First-principles data

La$_4$InSnGe$_4$ (P4/m), neutral germanium-site vacancy, 30-atom cell, from the pure elements
functional: r2SCAN+SOC
remark: doubtful: it includes the strain energy of another functional's geometry
defect formation enthalpy ΔH$_f$: 1.4 eV

L10 IrV (P4/mmm), (110) surface, 7.7 Å film
functional: GGA-PBE
remark: doubtful: it includes the strain energy of another functional's geometry
γ$_{surf}$: 3.0 J m-2

Ba$_2$IrO$_4$ (I4/mmm)
functional: r²SCAN
average DOS within approximately ±0.2 eV of the Fermi level: 0.465 states/eV per atom

InGaSSe (R3m), Zn substituting for In, 1 in 7
functional: PBE+D3(BJ)
a-axis lattice constant: 3.809 angstrom
c-axis lattice parameter: 23.43 angstrom
mean dopant–neighbour distance over the 4 closest atoms: 2.446 angstrom
volume change per atom: -2.086 %

M'-YTaO$_4$, neutral tantalum-site vacancy, 24-atom cell
functional: AM05
total spin magnetic moment of the cell: 3.064 Bohr magnetons
largest atomic spin magnetic moment: 0.907 Bohr magnetons

Cd$_3$SeTe$_2$ (11-20) (P3m1), 4.5 Å film
functional: PET-OMAD-S (machine-learned potential)
γ$_{surf}$: 0.2 J m-2

MgRh$_6$As$_4$ (P-6m2), nickel dopant on a rhodium site (4-fold site), 1 in 18
functional: r²SCAN
ΔE$_{sub}$: 0.5 eV

Si$_2$CO$_6$ (C2), aluminum dopant on a carbon site, 1 in 4
functional: LDA
a-axis lattice constant: 7.771 angstrom
unit cell dimension b: 4.826 angstrom
c-axis lattice parameter: 5.088 angstrom
mean dopant–neighbour distance over the 4 closest atoms: 1.708 angstrom
volume change per atom: 6.159 %

SnSi$_2$Ge$_3$ (010) (Imm2), 6.1 Å film, hydrogen-capped
functional: r²SCAN
z$_{max}$ − z$_{min}$ of the non-H nuclei in the slab: 4.222 angstrom
minimum pair distance r$_{min}$ (H atoms omitted): 2.377 angstrom

ilmenite-type ZnTiO3 (R-3)
functional: GGA-PBEsol
a-axis lattice constant: 5.068 angstrom
c-axis lattice parameter: 13.84 angstrom
ρ$_{calc}$: 5.218 g/cc
⟨d$_{NN}$⟩: 1.902 angstrom
mean separation ⟨d⟩ between zinc and its 6 closest neighbors: 2.120 angstrom
experiment: a = 5.077, c = 13.92 Å (ecandrewsite (ilmenite type), powder), density = 5.12 g/cm³ (298 K)

InGaPAs (R3m), tin dopant on a phosphorus site (next to 1 Ga and 3 In), 1 in 8
functional: GGA-PBE
a-axis lattice constant: 4.155 angstrom
c-axis lattice parameter: 41.26 angstrom
mean dopant–neighbour distance over the 4 closest atoms: 2.699 angstrom
volume change per atom: 2.316 %

Sn2Pb6Se5Te2S (Pm)
functional: PET-OMat-S (machine-learned potential)
heat of formation: -0.5 eV atom⁻¹